Computed values

Calculations on chalcopyrite magnesium germanium phosphide with MACE-MPA-0 (machine-learned potential) yield an E_f of -0.3 eV per atom.
Calculations on an isolated sheet of InGaTe2 with SevenNet-l3i5+D3(BJ) (machine-learned potential) yield an E_f of -0.2 eV per atom.
Calculations on Ba2ZrPbO6 [P4/mmm] (2/2 SL) with GGA-PBE yield an E_f of -2.5 eV per atom.
With PET-OMat-S (machine-learned potential), we obtain for Fe2CoAu [Pmmm] an E_f of 0.1 eV per atom.
Calculations on CoNiAgCuSn4 [P2/m] (1 + 1 superlattice) with GGA-PBEsol yield an E_f of -0.1 eV per atom.
Calculations on NaLiMgGeO4 [C2/m] (2/2 SL) with GGA-PBE (remark: doubtful: it includes the strain energy of another functional's geometry) yield an E_f of -2.0 eV per atom.
With PET-OMat-S (machine-learned potential), we obtain for LiCuClBr [Pm] (1/1 SL) an E_f of -1.1 eV per atom.
With PET-OMat-S (machine-learned potential), we obtain for Mo6SiGe [Pm-3] (1/1 SL) an E_f of -0.2 eV per atom.